Simulation summary

cubic cobalt monosilicide (P213), freestanding 0.76-nm-thick (111)-oriented thin film, 12 atomic layers, unlike faces with the top one Co-terminated and cut 0.71 Å above the next Si layer, with 3 Cl atoms/nm² adsorbed in an ordered layer on the top face; PBEsol on rescaled r²SCAN geometries (remark: functionals differ widely on its moments); density of states at the Fermi level (per atom of the conductor) 0.766 states/(eV atom)
HfSiO4 (I41/amd), F on O's site next to N on O's site, in its lowest form at each charge; HSE06 hybrid DFT (remark: its two charges lie on unlike sites or axes; not checked against measurements); transition level above valence band (+1/0) 2.14 eV; pressure coefficient of the transition level's height above the valence band (+1/0) -5 meV/GPa; pressure coefficient of the transition level's depth below the conduction band (+1/0) 29 meV/GPa
oxygen vacancy near the HfO2/Si(001) interface, 2.7 Å into the amorphous HfO2 from interface 1, the upper (001) face of Si against HfO2, total charge +2, reaction: H in the O vacancy + H on a nearby anion → the vacancy + H2; HISS (remark: one path at one site in one model; the vacancy has moved by the end; not checked against measurements); reverse barrier 1.71 eV; reaction energy (final less initial state) -0.63 eV
Br-graphene system (single atom, defect-free sheet, no substrate), where it lands; HSE06-D3(BJ) on r²SCAN+rVV10 geometries (remark: the spin state depends on the k-mesh); net spin moment 0.95 μB
bare Ru(0001), band of the C-C stretch of CH bonded to two C and Ru (mixed with the skeletal bend at Ru bonded to two C and 9 Ru; the 2nd highest in wavenumber of 3 such; one mode per cell) at the reacting site before the step C5H5* → C5H4* + H* (earlier: Cp is adsorbed alone), 1.0 nm² cell; GGA-PBEsol (remark: not checked against measurements); infrared intensity (per cell, field normal to the surface) 1.4 km/mol
short-circuited TiN(111)/Hf0.5Zr0.5O2(001)/TiN(111) capacitor with a polar Pca2_1 film and Ti-terminated electrodes, 8 cation planes thick, ordered alloy, rock-salt TiN strained to fit the film, single domain, polarization counted from cubic fluorite, with Si in place of all the outermost cations at its top interface; PBEsol on r²SCAN+rVV10 geometries (remark: not checked against measurements; an interface reacted); difference between the polarities in the two interfaces' mean electron barrier (polarized up minus down) -0.29 eV; energy difference between the polarities (polarized up minus down) -0.05 J/m²
N vacancy with 2 H atoms added near the interface between Si3N4 and Si(001), 3.7 Å into the amorphous Si3N4 from interface 1; HSE06 hybrid DFT (remark: one site in one model; one charge is only metastable; the defect moves or rebonds away from this site; this method missed its lab check); transition level above valence band of Si (0/-1) -0.12 eV
La_i in amorphous CaMgSi2O6, mean over cells' lowest sites; r2SCAN meta-GGA (remark: not checked against measurements; a learned potential made the glass); transition level above valence band (+3/+1) 3.16 eV
amorphous In-Ga-Zn oxide (In:Ga:Zn = 1:2:1), Ga atom (bonded to 4 O at 1.83 to 1.86 Å), defect-free, quenched sample 8; r2SCAN meta-GGA (remark: such values missed their lab check; a learned potential made the glass); quadrupole coupling C_Q of ⁷¹Ga 9.8 MHz; field-gradient asymmetry η 0.47
MgO (Fm-3m), Al on Mg's site next to a vacancy of Mg, charge +1, spin 1, about C2v symmetry, nucleus: Al with 6 O at 1.91 to 2.05 Å, part of the defect, 3.58 Å from the atom with the most spin; r²SCAN on HSE06 geometries (remark: the isotropic part lacks core polarization); isotropic ²⁷Al hyperfine coupling a -1.76 MHz; axial ²⁷Al hyperfine coupling b (A∥ = a + 2b) 0.18 MHz
adsorbed CH2CH2I on the iridium (111) surface already bearing 1.9 methylcyclopentadienyl groups per square nanometer, 1.61 nm² cell; rev-vdW-DF2 (remark: this method missed its lab check on clean surfaces); formation energy (against CH4(g), HI(g) and H2(g)) 0.69 eV
the reaction SiH2I2* → SiHI2* + H* on Si-terminated CoSi2(111) precovered with 0.7 iPr-dad per nm², 1.49 nm² cell, iPr-dad: 1,4-diisopropyl-1,4-diazabutadiene; RPBE//rev-vdW-DF2 (remark: the saddle is mainly another motion than the bond's breaking; the clean surface's cell may differ in width; the clean surface's value is doubtful); energy of the transition state less that on the clean surface, both relative to the gas 0.14 eV
CuAu-I ordered InGaAs2, Fe_{Ga}, an ordered alloy, in its lowest form at each charge; HSE06 hybrid DFT (remark: not checked against measurements); change in formation energy at a hydrostatic volume change of -1.5% (charge 0) -6 meV; change in formation energy at a hydrostatic volume change of +1.5% (charge 0) 5 meV; change in formation energy at -2% biaxial strain in the (001) plane (charge 0) 6 meV; change in formation energy at +2% biaxial strain in the (001) plane (charge 0) -18 meV; change in formation energy at -1% strain under uniaxial stress along [100] of the tetragonal cell (charge 0) 2 meV; change in formation energy at +1% strain under uniaxial stress along [100] of the tetragonal cell (charge 0) -4 meV
hexagonal carborundum (P63mc), Al_i at the 30° C-core Shockley partial in the basal plane, 4H polytype, Burgers vector 1/3⟨1-100⟩, line along ⟨11-20⟩, glide plane (0001), core structure: glide set, with its core atoms paired along the line, one defect per 12.3 Å of line; r2SCAN meta-GGA (remark: this method missed its lab check in Si); binding energy to the dislocation (positive if they attract, Fermi level at mid-gap, charge +1 at the core and +3 in the bulk) 4.74 eV; binding energy to the dislocation (positive if they attract, charge +1) 5.65 eV
hexagonal aluminium nitride (P63mc), Al primary knock-on atom (PKA), wurtzite structure, bonded to 4 N, 192-atom cell at 0 K; r²SCAN molecular dynamics (remark: not checked against measurements); mean threshold displacement energy (for any lasting damage, over 6 random directions) 52.1 eV; lowest threshold displacement energy (for any lasting damage, of 12 directions tried) 19.7 eV; mean threshold displacement energy (for a Frenkel pair, not necessarily of the struck atom, over 6 random directions) 52.1 eV; lowest threshold displacement energy (for a Frenkel pair, not necessarily of the struck atom, of 12 directions tried) 19.7 eV
hexagonal titanium diboride (P6/mmm), bound N–vacancy pair, with the vacancy on the B site,, N next to 3 B, including the vacancy's formation, N taken from N2 gas, removed B referred to the pure element; r2SCAN meta-GGA (remark: not checked against measurements); solution energy (without zero-point energy) 3.01 eV; solution energy (with zero-point energy) 3.02 eV